WCr4Mo2 (R-3m) was studied in MACE-MPA-0 (machine-learned potential), where its single-crystal elastic constant C44 equals 128.6 GPa, its Poisson's ratio from the Hill-averaged bulk and shear moduli equals 0.329, its longitudinal acoustic velocity (polycrystalline average) equals 6.540 km/s, its speed of sound (shear waves, polycrystal) equals 3.304 km/s and its elastic-constant Debye temperature TD equals 461.5 K. rhombohedral TlCrF₆ (R3̄) was studied in PBEsol, where its single-crystal elastic constant C44 equals 39.92 GPa, its highest spin magnetic moment among all atomic sites equals 2.408 μB, its Poisson's ratio from the Hill-averaged bulk and shear moduli equals 0.192, its longitudinal acoustic velocity (polycrystalline average) equals 3.183 km/s, its speed of sound (shear waves, polycrystal) equals 1.965 km/s and its elastic-constant Debye temperature TD equals 270.6 K. Within EAM (force field), γ-TiAl (P4/mmm) is found to have a single-crystal elastic constant C44 of 27.45 GPa, a Poisson's ratio from the Hill-averaged bulk and shear moduli of 0.355, a longitudinal acoustic velocity (polycrystalline average) of 5.290 km/s, a speed of sound (shear waves, polycrystal) of 2.511 km/s and an elastic-constant Debye temperature TD of 324.6 K. Experiment gives TiAl (γ, P4/mmm) a Poisson's ratio of 0.238. Within EAM (force field), tetragonal MoPt₅Cu₄ (P4/mmm) is found to have a single-crystal elastic constant C44 of 76.88 GPa, a Poisson's ratio from the Hill-averaged bulk and shear moduli of 0.383, a longitudinal acoustic velocity (polycrystalline average) of 3.984 km/s, a speed of sound (shear waves, polycrystal) of 1.738 km/s and an elastic-constant Debye temperature TD of 245.9 K. tetragonal ZrPt₅Ag₂ (I4/mmm) was studied in SevenNet-l3i5 (machine-learned potential), where its single-crystal elastic constant C44 equals 48.77 GPa, its Poisson's ratio from the Hill-averaged bulk and shear moduli equals 0.372, its longitudinal acoustic velocity (polycrystalline average) equals 3.946 km/s, its speed of sound (shear waves, polycrystal) equals 1.780 km/s and its elastic-constant Debye temperature TD equals 233.4 K. Within PET-OMat-S (machine-learned potential), Y2Mn3NiSi4 (P-4m2) is found to have a single-crystal elastic constant C44 of 92.13 GPa, a Poisson's ratio from the Hill-averaged bulk and shear moduli of 0.256, a longitudinal acoustic velocity (polycrystalline average) of 6.561 km/s, a speed of sound (shear waves, polycrystal) of 3.758 km/s and an elastic-constant Debye temperature TD of 499.9 K. cubic LiIrNiGa (F4̄3m) was studied in PBEsol, where its single-crystal elastic constant C44 equals 103.2 GPa, its Poisson's ratio from the Hill-averaged bulk and shear moduli equals 0.315, its longitudinal acoustic velocity (polycrystalline average) equals 4.923 km/s, its speed of sound (shear waves, polycrystal) equals 2.557 km/s and its elastic-constant Debye temperature TD equals 370.7 K. Fe3CuN (Pm-3m) was studied in r2SCAN, where its single-crystal elastic constant C44 equals 29.52 GPa, its highest spin magnetic moment among all atomic sites equals 2.614 μB, its Poisson's ratio from the Hill-averaged bulk and shear moduli equals 0.385, its longitudinal acoustic velocity (polycrystalline average) equals 5.870 km/s, its speed of sound (shear waves, polycrystal) equals 2.539 km/s and its elastic-constant Debye temperature TD equals 385.5 K. Within PET-MAD-S 1.6 (machine-learned potential), YSc4N5 (I4/m) is found to have a single-crystal elastic constant C44 of 153.8 GPa, a Poisson's ratio from the Hill-averaged bulk and shear moduli of 0.170, a longitudinal acoustic velocity (polycrystalline average) of 9.020 km/s, a speed of sound (shear waves, polycrystal) of 5.686 km/s and an elastic-constant Debye temperature TD of 814.0 K. Within EAM (force field), TiTaCo3Cu (R3m) is found to have a single-crystal elastic constant C44 of 62.35 GPa, a Poisson's ratio from the Hill-averaged bulk and shear moduli of 0.325, a longitudinal acoustic velocity (polycrystalline average) of 5.148 km/s, a speed of sound (shear waves, polycrystal) of 2.620 km/s and an elastic-constant Debye temperature TD of 371.1 K. rhombohedral HgIn₄Sb₄Se (R3m) was studied in PET-OMat-S (machine-learned potential), where its single-crystal elastic constant C44 equals 14.09 GPa, its Poisson's ratio from the Hill-averaged bulk and shear moduli equals 0.321, its longitudinal acoustic velocity (polycrystalline average) equals 3.259 km/s, its speed of sound (shear waves, polycrystal) equals 1.673 km/s and its elastic-constant Debye temperature TD equals 169.6 K. Within PET-MAD-S 1.6 (machine-learned potential), trigonal Sn₄Si₇C (P3m1) is found to have a single-crystal elastic constant C44 of 32.60 GPa, a Poisson's ratio from the Hill-averaged bulk and shear moduli of 0.350, an empirical Vickers hardness estimate of 3.477 GPa, a longitudinal acoustic velocity (polycrystalline average) of 4.940 km/s, a speed of sound (shear waves, polycrystal) of 2.376 km/s and an elastic-constant Debye temperature TD of 278.9 K.